| Formula | Space group | Case | Theory | Result | lab value |
|---|---|---|---|---|---|
| 3R-AlCuO2 | - | - | HSE06 | computed band gap Eg 3.5 eV | - |
| Bi5KTi3 | P6/mmm | - | r2SCAN+rVV10 | exothermicity of the F2 uptake reaction 9.81 eV per molecule | - |
| In2SSn | I-42d | (102) surface plane | r²SCAN | E_surf 0.5 J/m^2 | - |
| CPbTi3 | Cmcm | - | r²SCAN | ΔHf -0.6 eV/atom | - |
| Fe3Si2V | C2/m | - | r²SCAN | density ρ 7.05 g/cm³; ΔE vs. competing phases 11 meV/atom; atomisation energy per atom 5.00 eV/atom; DOS at the Fermi level 0.12 per eV per atom | - |
| BCoEr | P4/nmm | - | r²SCAN | bulk modulus K 98 GPa | - |
| CaF4Sr | Cmc21 | - | r²SCAN | ΔHf -4.1 eV/atom | - |
| NaCl-type MgTe | - | - | HSE06 | computed band gap Eg 1.1 eV | MgTe (phase not stated): band gap 3.49 eV |
| Hf2InNb | P4/mmm | - | r²SCAN | density ρ 11.22 g/cm³; ΔE vs. competing phases -5 meV/atom; atomisation energy per atom 5.57 eV/atom; DOS at the Fermi level 0.83 per eV per atom | - |
| Ga4O8V | C2/m | - | HSE06 | modulus of elasticity (HSE06) 215 GPa; shear modulus (HSE06) 83 GPa; Heyd–Scuseria–Ernzerhof (HSE06) bulk modulus B 179 GPa; specific acoustic impedance 39.22 MRayl | - |
| perovskite O3ScV | - | - | r2SCAN+DMFT at 600 K | magnetic-ion contribution to the states at the poorer edge of the DMFT gap (0 if there is no gap or a wide band sets it) 85 % | - |
| Al2Se6Zn3 | R3 | - | HSE06 | computed band gap Eg 2.8 eV | - |
| Ba2PbO3 | P-1 | - | HSE06 | computed min. direct gap 3.67 eV; density ρ 6.43 g/cm³; ΔE vs. competing phases 40 meV/atom | - |
| Co2Ga3Mn | P4/mmm | - | r2SCAN+DMFT at 600 K with a fixed double counting | magnetic-ion contribution to the states at the poorer edge of the DMFT gap (0 if there is no gap or a wide band sets it) 0.00 % | - |
| Re2S3Se | P-1 | - | r²SCAN | ΔHf -0.6 eV/atom | - |
| AlInSb2 | P-4m2 | - | DD-r2SCANH with spin-orbit coupling | DD-r2SCANH minimum direct gap minus fundamental gap 0.02 eV | - |